First-principles data

crystal; space group; case; functional; remark; surface energy per unit area [J/m^2]
AgTe7(10-2) surface; No. 5; -; r2SCAN+rVV10; -; 0.34
LiLuO2; I41/amd; (100) surface; r²SCAN; -; 1.04
Ag3Au3Ge10P12; R3m; (21-31) surface; r²SCAN; may be polar; 0.80
Zn2Ge3O8(100) surface; No. 212; -; r²SCAN; -; 1.16
MnCo; Pm-3m; (310) surface; r²SCAN; -; 2.33
Cs2LiTaO4; Pm-3n; (210) surface; r²SCAN; perhaps lowered by a distortion; 0.20
TiTaRe2; Fm-3m; (331) surface; r²SCAN; -; 3.50
LaIr3B2; P6/mmm; (10-11) surface; r²SCAN; -; 1.50